Simulation summary

Calculations on Al₂Nb₂C₃ (No. 12) with PET-OMAD-S (machine-learned potential) yield an elastic Debye temperature of 577.2 K.